Compound & Case & Functional & Remark & Result \\
\hline
added Ga atom in a-SiBCN (8% H) & charge +1, mean over cells & PBEsol on r2SCAN geometries & not checked against measurements; the glass is a bond-switching model; the guest binds to a flaw of the glass in some cells; may be too low, as a lower state was found; a lower path may be missing & migration barrier over 10 Å from the lowest-energy site 2.05 eV \\
clean Cu(111) & hexamethyldisilazane adsorbed, 0.88 nm² cell & transition-state theory on optB88-vdW//r2SCAN+rVV10 & not checked against measurements; crowded by its periodic images & activation energy for molecular desorption from the Arrhenius equation at 250 °C 0.81 eV; log10 of the rate coefficient for molecular desorption in s⁻¹ at 150 °C 6.6; log10 of the rate coefficient for molecular desorption in s⁻¹ at 250 °C 8.5; log10 of the rate coefficient for molecular desorption in s⁻¹ at 350 °C 9.7; log10 of the rate coefficient for molecular desorption in s⁻¹ at 450 °C 10.6 \\
α-quartz silica & F_i–F_O pair, in its lowest form at each charge & DFT-HSE06 & not checked against measurements & lowest principal value of the force dipole tensor at defect charge q = 0 (positive when it dilates the crystal) 1.7 eV; middle principal value of the elastic dipole tensor P_ij at q = 0 (positive = expands the crystal) 6.8 eV; maximum eigenvalue of the elastic dipole tensor P_ij for q = 0 (positive = expansive) 11.3 eV \\
clean W(110) & one impact of a neutral 25 eV F atom, incident along the normal, aimed at a point 0.1 Å from the highest W atom, on a line that passes 0.10 Å from W at the top and 1.48 Å from W 2.1 Å below the top, slab at 0 K & r2SCAN molecular dynamics & not checked against measurements; the pseudopotentials make the closest collision's repulsion too high; one trajectory, not a mean & kinetic energy E_k of F after scattering from the surface 17.47 eV; ratio of outgoing to incoming kinetic energy for scattered fluorine 69.9 %; F reflection angle (from the surface normal) 12 degrees; F scattering angle on reflection (0 = undeflected) 168 degrees \\
Si substituting for one Al atom in the outermost atomic layer of Al-terminated Al3Ta(110) & - & rev-vdW-DF2 & this method missed its lab check on pure metals & substitution energy E_sub (Si on the Al site, elemental solid reference states) 0.05 eV; energy change on moving the impurity to this site from an equivalent site 5.3 Å below the surface -0.18 eV \\
zinc-blende boron phosphide & point defect Mo_B, charge -1, no free-carrier scattering & HSE06 (partly with r2SCAN force constants) + T-matrix and Boltzmann transport & the same calculation in r2SCAN missed its lab check on dopants that give free carriers; from a small supercell, whose images affect the defect strongly & lattice contribution to the thermal conductivity at room temperature with 1 × 10¹⁷ defects per cm³ 527 W/(m·K); κ_lat(300 K) at a defect concentration of 1×10¹⁸ cm⁻³ 482 W/(m·K); phonon thermal conductivity at room temperature and a defect density of 1 × 10¹⁹ cm⁻³ 340 W/(m·K); k_ph (300 K, defect conc. 1e20 cm⁻³) 145 W/(m·K); phonon heat conductivity for 1 × 10²¹ defects per cubic centimeter at room temperature 44.4 W/(m·K) \\
clean Ta(110) & ordered monolayer of the thiol C8H18S (R-SH → RS* + ½ H2, R = octyl), 3.72 molecules per nm², 2 per cell & rev-vdW-DF2 & this kind of calculation missed its lab check; such tilts were far too large & average angle between the molecular tails and the surface normal 48 degrees \\
surface reaction NH3_ads + Br_ads → NH2_ads + HBr_ads on Al-terminated Al3Ti(110) & - & RPBE//rev-vdW-DF2 & not checked against measurements & reaction energy with each species adsorbed separately 1.05 eV \\